Formula & Symmetry & Method & Second-order elastic constant C$_{44}$ [GPa] & Second-order elastic constant C$_{55}$ [GPa] & Second-order elastic constant C$_{66}$ [GPa] & Second-order elastic constant C$_{15}$ [GPa] & Second-order elastic constant C$_{25}$ [GPa] & Second-order elastic constant C$_{35}$ [GPa] \\
\hline
Sr$_6$Se$_5$ & C2/m & r2SCAN+rVV10 & 30.8 & 31.4 & 25.7 & -7.4 & 7.2 & 0.1 \\